InCl3 adsorbed on α-cristobalite SiO2(101) with 4.9 single silanols per nm², coverage 0.61 per nm², intact / RPBE-D3//r2SCAN+rVV10 (remark: the same calculation in r2SCAN+rVV10 missed its lab check; counts from the monomer, though the vapour can be largely dimers) / binding energy to the surface (negative if bound) -1.00 eV